Computed values

compound & symmetry & system & method & theoretical band-gap energy [eV] & measured \\
\hline
ZnTe & P6₄22, #181 & -2.4% [11̄00] uniaxial strain & evGW0@r2SCAN & 1.5 & unstrained ZnTe (phase not stated): band gap = 2.26 eV (300 K, direct; zincblende and wurtzite not distinguished) \\
MgCN₂ & R3̄m, #166 & +1% [0001] uniaxial strain & QSGW & 7.2 & - \\
NaY₂AgSe₄ & P2/m, #10 & -1% [010] uniaxial strain & HSE06 hybrid DFT & 2.5 & - \\
ErInCu₄ & F4̄3m, #216 & - & GGA-PBEsol & 0.0 & - \\
ScTe & P6₃/mmc, #194 & ε_biax = -0.8% in the (0001) plane & HSE06 hybrid DFT & 0.0 & - \\
CaLa₂Ga₃ & P4/mmm, #123 & uniaxial ε_[001] = +2.4%, ε⊥ = 0 & HSE06 hybrid DFT & 0.0 & - \\
BaSrAg₂P₂ & P3̄m1, #164 & ε_biax = -1.2% in the (0001) plane & HSE06 hybrid DFT & 0.6 & - \\
KB₂NbO₆ & R3̄, #148 & - & DD-r2SCANH & 5.8 & - \\